First-principles data

[r2SCAN ΔSCF on r2SCAN+rVV10 geometries] silanol-terminated SiO2 (α-cristobalite, (101) face) with 4.9 single ≡Si–OH sites per nm², C atom (in C7H9O2Si; bonded to 3 H and O) of the adsorbed product of the step O-SiPh(OMe)2* + H2O → O-SiPh(OH)(OMe)* + MeOH (earlier: SiPh(OMe)3 binds at O-H and loses OMe as MeOH), surface coverage 0.61 nm⁻² (remark: its lab check passed, but had no case like this; the product may have lower forms): C 1s BE (vs. E_vac of the adsorbate-free surface, one-point calibration to experiment) = 292.00 eV
[HSE06 ΔSCF on r2SCAN+rVV10 geometries] β-Si3N4(0001) with 6.0 F and 6.0 NH per nm², C atom (in CH3; bonded to 3 H, and to Si of the surface) of reacted AlMe3 (split into C2H6AlF (with F from the slab, with no bond to the surface) and CH3 (on Si)), coverage 0.67 per nm² (remark: its lab check passed, but had no case like this; other products may be lower): C 1s BE (vs. E_vac of the adsorbate-free surface, one-point calibration to experiment) = 289.87 eV
[PBEsol ΔSCF on r2SCAN+rVV10 geometries] clean Mo(110), C atom (bonded to 2 H and 2 C; one of 2 alike) of intact adsorbed BuOH, surface coverage 0.89 nm⁻² (remark: its lab check passed, but had no case like this): C 1s core-level binding energy (CLBE, Fermi-level reference, aligned to one measured peak) = 285.09 eV
[HSE06 ΔSCF on r2SCAN+rVV10 geometries] Si(100)-(2×1) with the dangling bond of every dimer atom saturated by one Cl, C atom (in C2HF3O2; bonded to 3 F and C) of reacted CF3COOH (inserted into a surface Si-Si bond), surface coverage 0.85 nm⁻² (remark: other products may be lower; less sure, as electrons probably drifted into a level that the hole pulls down): C 1s BE (vs. E_vac of the adsorbate-free surface, one-point calibration to experiment) = 297.65 eV
[r2SCAN ΔSCF on r2SCAN+rVV10 geometries] hydroxylated α-Al2O3(0001) slab carrying 15.3 bridging OH groups per square nanometer of surface, C atom (in a molecule with no bond to the surface; bonded to 3 H and C; one of 2 alike) of intact adsorbed acetylacetone (enol), surface coverage 0.73 nm⁻²: C 1s BE (vs. E_vac of the adsorbate-free surface, one-point calibration to experiment) = 289.80 eV
[PBEsol ΔSCF on r2SCAN+rVV10 geometries] bare W(110), C atom (in C8H10O2Ru; bonded to 2 H, C and Ru; one of 2 alike) of reacted tricarbonyl(2,3-dimethylbutadiene)ruthenium (split into C8H10O2Ru (on W) and CO (on W)), coverage 0.88 per nm² (remark: its lab check passed, but had no case like this; other products may be lower; a charge-transfer final state, so the main line may lie higher): C 1s core-level binding energy (CLBE, Fermi-level reference, aligned to one measured peak) = 283.84 eV
[HSE06 ΔSCF on r2SCAN+rVV10 geometries] amorphous InGaZnO4 with 6.9 OH per nm², C atom (bonded to 2 O, and to O of the surface) of intact adsorbed CO2, coverage 0.86 per nm² (remark: its lab check passed, but had no case like this; one small patch, and a learned potential made the glass; the surface is metastable, as it has a lower form; at best metastable, as a reacted form is lower; a bond of the surface opens): C 1s BE (vs. E_vac of the adsorbate-free surface, one-point calibration to experiment) = 294.55 eV
[RPBE ΔSCF on r2SCAN+rVV10 geometries] bare CoSi2(111) slab whose topmost trilayer is Si–Co–Si, C atom (bonded to 3 H and C) of intact adsorbed EtSH, surface coverage 0.91 nm⁻² (remark: its lab check passed, but had no case like this; the hole is probably overscreened in this small cell; a charge-transfer final state, so the main line may lie higher): C 1s core-level binding energy (CLBE, Fermi-level reference, aligned to one measured peak) = 285.45 eV